{"formula": "amorphous Ga2O3", "case": "H atom (of a hydroxyl; nearest O at 0.992 and 1.70 Å; its O has Ga at 1.96 Å (which has 5 O), Ga at 2.05 Å (6 O), Ga at 2.14 Å (5 O)) at interstitial H (charge +1; as a hydroxyl; nearest metals Ga at 2.4 Å, Ga at 2.4 Å, Ga at 2.5 Å, Ga at 2.5 Å and Ga at 2.6 Å)", "xc": "r2SCAN", "remark": "such values missed their lab check, which had only other elements; a learned potential made the glass", "quadrupolar coupling C_Q(²H) [MHz]": 0.207, "quadrupolar asymmetry": 0.03}
{"formula": "a-In–Ga–Zn–O with cation ratio In:Ga:Zn = 3:1:1", "case": "H atom (neighbours In at 1.85 Å (which has 5 O), In at 2.10 Å (4 O); nearest O at 2.49 and 2.51 Å) at an O vacancy holding one H (charge -1; as H on metal; the missing O was bonded to 3 In and 1 Zn; nearest metals In at 2.0 Å, Zn at 2.2 Å, In at 2.3 Å, In at 2.3 Å and Ga at 3.0 Å)", "xc": "r2SCAN", "remark": "such values missed their lab check, which had only other elements; a learned potential made the glass; it may ionize in a larger cell; metals trap two of the electrons, and in HSE06 such forms are almost never as stable as charge +1; includes a lasting rearrangement of the glass", "quadrupolar coupling C_Q(²H) [MHz]": 0.039, "quadrupolar asymmetry": 0.56}